- Pd12W [Im-3, no. 204]: HSEsol calculated band gap 0.00 eV
- Mg2HgCd3O6 [P1, no. 1]: r2SCAN volume 14.9 Å³ per atom
- AlSc4YN6 [C2/m, no. 12]: PET-OMat-S+D3(BJ) (machine-learned potential) bulk modulus 193 GPa
- La3Al2 [P4/mbm], Ca substituting for La (6-fold site), 1 in 18: HSE06 (remark: doubtful: it includes the strain energy of another functional's geometry) substitution energy 0.55 eV
- InAgAuCa [F-43m, no. 216], (110) surface, film thickness 9.8 Å: optB88-vdW (remark: doubtful) density of states within about 0.2 eV of the Fermi level 0.525 states/eV per atom
- KAsF6 [R-3m, no. 166], (11-20) surface, film thickness 7.5 Å: r2SCAN electron affinity 3.37 eV
- Sc5SbSe5, (100)-cut slab, thickness: approx. 12 Å, indexing: ordered cell, substitution: In for outermost Sc: HSE06 calculated band gap 0.00 eV
- AgNCO [P21/m, no. 11], W_Ag, 1/8 substitution: r2SCAN+D3(BJ)-ATM calculated widest gap near the Fermi level 0.887 eV, calculated gap between filled and empty levels 0.887 eV
- SrMg5In2 [Immm], (010) surface, 8.7 Å film: PET-OMat-S (machine-learned potential) surface energy 0.52 J/m²
- Ti5C3P2 [R-3m, no. 166], B_C (site 1 of 2), 1/12 substitution: MACE-MPA-0 (machine-learned potential) substitution energy 0.92 eV
- L10 AlMn: v2-sregTM density of states within about 0.4 eV of the Fermi level 0.551 states/eV per atom, spin polarisation near the Fermi level -37.72 %, largest spin moment on one atom 2.486 μB [measured: AlMn (τ, P4/mmm): ordered moment = 1.94 μB (for Mn)]
- GaNaTe2 [I-42d, no. 122], Si_Ga, 1/8 substitution: PBEsol+D3(BJ) (remark: doubtful: it includes the strain energy of another functional's geometry) substitution energy 1.70 eV
- AlTi [R-3m, no. 166], (0001) surface, film thickness 9.1 Å: v2-sregTM work function 4.42 eV
- InGa2Te3 [Cm], sheet, 2 layers: PET-OMat-S+D3(BJ) (machine-learned potential) cleavage energy 0.31 J/m²
- TlRbCsSb [Imm2, no. 44], (100) surface, film thickness 6.9 Å: MS-B86bl work function 2.29 eV
- Zn2Cu2Ca3P4 [P-3m1, no. 164], H_i^0, pure-element reservoirs, 44-atom supercell: r2SCAN-L (remark: doubtful: it includes the strain energy of another functional's geometry) defect formation energy 0.55 eV
- RhMg2 [I4/mmm, no. 139]: PBEsol+DMFT largest lasting moment of a d shell in the paramagnet 0.020 μB, largest instantaneous moment of a d shell 0.929 μB, mass enhancement of the quasiparticles 1.039
- AuRhNb6 [Pm-3, no. 200], Pt_Au, 1/4 substitution: vdW-DF-cx (remark: doubtful: it includes the strain energy of another functional's geometry) substitution energy -1.19 eV
- MgLa2GeO6 [R-3], Nb substituting for Ge, 1 in 4: r2SCAN substitution energy -1.87 eV
- Sc5Si3 [P63/mcm, no. 193], Ni_Si, 1/12 substitution: PBEsol substitution energy 1.70 eV
- Cu2LuSi2 [I4/mmm, no. 139], (100) surface, film thickness 3.9 Å: r2SCAN work function 4.16 eV
- Y3PBi2 [P-3m1, no. 164], (10-10) surface, film thickness 10.9 Å: PBEsol calculated band gap 0.00 eV
- chalcopyrite copper gallium sulfide, substitutional B impurity at the Cu site, 1-in-8 replacement: PET-OMat-S (machine-learned potential) substitution energy 3.16 eV
- Ni9Pt2Fe [P4/mmm, no. 123], Ga_Pt, 1/8 substitution: r2SCAN+rVV10 density of states within about 0.4 eV of the Fermi level 0.864 states/eV per atom, spin polarisation near the Fermi level -63.41 %, net spin moment of the cell 41.28 μB, largest spin moment on one atom 3.198 μB